Calculated properties

Formula; System; Functional; Remark; Result
interstitial Cl in a stack with an a-HfO2 dielectric and Ru(0001) top and bottom electrodes; d = 1.8 Å from the electrode's outermost plane, interface 1, 10.5×10¹³ cm^-2; HSE06 hybrid DFT; "one site in one model; run without spin; only its sign was checked against measurements"; change in n-type Schottky barrier height, ΔSBH_n (positive with rising EWF) 0.05 eV
bare ruthenium (0001) substrate; band of the Ru-O stretch of O bonded to C and Ru (one mode per cell) at the reacting site after the step CoCp(CO)2 → Co(C5H5)(CO)* + CO*, cell area 1.0 nm²; DFT (PBEsol); "not checked against measurements; the product may have lower forms"; IR intensity per cell with the field normal to the surface 0.0 km/mol